Computed values

crystal; symmetry; system; method; remark; isotropic ²⁹Si hyperfine coupling a [MHz]; axial ²⁹Si hyperfine coupling b (A∥ = a + 2b) [MHz]
4H-SiC; P63mc; Ru on Si's site, 4H polytype, charge +1, spin 1/2, on the hexagonal site of Si, about C1 symmetry, nucleus: Si with 4 C at 1.87 to 1.91 Å, 3.11 Å from the atom with the most spin; PBEsol on HSE06 geometries; "sensitive to the k-mesh; rough, as it's sensitive to the k-mesh; the isotropic part lacks core polarization"; -23.3; -2.98
diamond cubic Si; Fd-3m; Au on Si's site next to Sb on Si's site, charge +1, spin 1/2, about Cs symmetry, nucleus: Si with 3 Si at 2.31 to 2.40 Å and 1 Au at 2.41 Å, 4.02 Å from the atom with the most spin, mean of 2 alike; HSE06; "the ground state is unsure; the isotropic part lacks core polarization"; -10.5; -6.65